Computed values

When the point defect P$_{Sb}$[0] in Al$_6$P$_2$As$_3$Sb (No. 156) (48-atom host supercell, chemical potentials taken from the elemental phases) is calculated with GGA-PBEsol, the energy of formation is -1.22 eV. We ran r²SCAN on CuZnBi (No. 216) and found that its DOS near E$_F$ (about ±0.4 eV) is 0.300 states/eV per atom. We ran EAM (force field) on the (110) surface of Ag3Cu2 (P4mm) (8.1 Å film) and found that its surface formation energy is 1.04 J/m2. We ran rev-vdW-DF2 on the point defect V$_{Pt}$[0] in Ba$_2$IrPtGe (No. 129) (30-atom host supercell, chemical potentials taken from the elemental phases) (remark: doubtful: it includes the strain energy of another functional's geometry) and found that its energy of formation is 0.81 eV. We ran GGA-PBEsol on a neutral Si vacancy (site 3 of 3) in Ge3Si (P3) (72-atom cell, Ge-rich) (remark: doubtful) and found that its energy of formation is 1.94 eV. When K$_5$AuCl$_4$ (010) (No. 12) (film thickness 8.9 Å) is calculated with HISS+SOC, the calculated band gap is 3.87 eV. We ran GGA-PBEsol on the (0001) surface of Sc4RhNi2 (R-3m) (14.4 Å film) and found that its E$_{vac}$ − E$_F$ is 2.65 eV. When Ca$_2$BiF (001) (No. 14) (film thickness 6.9 Å) is calculated with GW (G₀W₀@r²SCAN), the calculated E$_g$^dir is 2.387 eV. We ran BEEF-vdW on Sc$_4$PS$_2$ (No. 63) (remark: doubtful: it includes the strain energy of another functional's geometry) and found that its ΔE$_f$ is -1.52 eV/atom. We ran SevenNet-l3i5 (machine-learned potential) on TiCoSi$_4$ (No. 166) and found that its stiffness matrix element C44 is 73.80 GPa, its Poisson's ratio (Voigt–Reuss–Hill average) is 0.369, its longitudinal sound velocity v$_l$ (polycrystalline) is 6.356 km/s, its polycrystalline transverse sound velocity is 2.893 km/s and its Θ$_D$ (elastic) is 396.5 K. We ran LDA on Mg$_5$Au$_3$ (101) (No. 140) (film thickness 11.9 Å) and found that its E$_{vac}$ − E$_F$ is 4.01 eV. We ran r²SCAN on Sr2Ag2ZrS5 (C2/m) and found that its ΔE$_f$ is -1.57 eV/atom. When the point defect Br$_{Se}$ in famatinite-type Cu$_3$AsSe$_4$ (1-in-16 replacement) is calculated with r²SCAN, the DOS near E$_F$ (about ±0.4 eV) is 0.394 states/eV per atom. When Rh$_2$CoSe$_6$ (110) (No. 12) (film thickness 14.3 Å) is calculated with GGA-PBEsol, the E$_{vac}$ − E$_F$ is 5.28 eV. When Mn$_4$ZnN$_3$ (No. 194) is calculated with HSE, the maximum local spin moment is 3.884 μB. We ran HSE on the point defect V$_{Hf}$[0] (site 2 of 2) in Hf$_2$TaAlC$_3$ (No. 160) (28-atom host supercell, chemical potentials taken from the elemental phases) (remark: doubtful: it includes the strain energy of another functional's geometry) and found that its energy of formation is 8.10 eV.